Simulation summary

Ba6MgCu2 (Immm) by DFT (r2SCAN) -> volume magnetization μ0M 0.007 T, P(EF) -17 %